Hf$_{2}$Ti$_{2}$NbN$_{5}$ (R$\bar{3}$m), under biaxial strain of -1.2% in the (0001) plane | HSE06 | density of states within about 0.2 eV of the Fermi energy 0.274 states/eV per atom | strain energy per atom 5.044 meV atom⁻¹ | mean biaxial stress (tension positive) -6.447 GPa
HfMnCoPt (Pmmm), under biaxial strain of -1% in the (001) plane | PBEsol+SOC | density of states within about 0.2 eV of the Fermi energy 0.613 states/eV per atom | maximum spin magnetic moment on a single atom 3.064 Bohr magnetons | maximum absolute local orbital moment 0.041 Bohr magnetons
Hf$_{6}$P$_{3}$Se$_{4}$S$_{2}$ (C2/m) | r2SCAN+D3(BJ) | density of states within about 0.4 eV of the Fermi energy 0.270 states/eV per atom
Pb$_{3}$Sn$_{2}$SSe$_{4}$ (R3m), under biaxial strain of -3% in the (0001) plane | PBEsol | computed electronic band gap 0.0 eV
Sc$_{2}$TiIn (P4/mmm) | r²SCAN | volume 22 Å^3/atom
Fe$_{6}$Ga$_{2}$N (Fm$\bar{3}$m) | r2SCAN+SOC | density of states within about 0.2 eV of the Fermi energy 0.807 states/eV per atom | maximum spin magnetic moment on a single atom 2.588 Bohr magnetons | maximum absolute local orbital moment 0.067 Bohr magnetons
V$_{4}$CrS$_{4}$ (I4/m) | PBEsol | volume 13 Å^3/atom
CsScMnCl6 (P312), on the lattice of CsScMnBr6 | MS1 | net magnetic moment μ 0.6 μB per atom
scandium polonide (P6$_{3}$/mmc) | PBEsol+SOC | density of states within about 0.2 eV of the Fermi energy 0.950 states/eV per atom
MgAl$_{2}$GeO$_{6}$ (P$\bar{3}$m1), under biaxial strain of -2.4% in the (0001) plane, other dimensions fixed | HSE06+D3 | computed electronic band gap 2.3 eV
Cd$_{2}$ScPd$_{3}$ (P4/mmm) | r²SCAN | lowest zone-center optical phonon frequency (negative if imaginary) 82.88 1/cm
W$_{4}$Ni$_{3}$ (P6/mmm) | r²SCAN | formation energy per atom 0.1 eV per atom
ZrTiVN$_{4}$ (Cmc2$_{1}$) | GFN1-xTB (tight binding) (remark: doubtful: it relaxed to a cell whose proportions differ from the given one's by over 8%) | volume 9 Å^3/atom
SrFe2Se4 (I4/m) | HSE06 | computed electronic band gap 0.0 eV
Cr$_{2}$HfVN$_{4}$ (R3m) | SevenNet-l3i5 (machine-learned potential) | lowest zone-center optical phonon frequency (negative if imaginary) 76.97 1/cm
Mg2Ta2O7 (C2/m), -1.5% uniaxial strain along [100] | mBJ | median of the optical transition energies 10.44 eV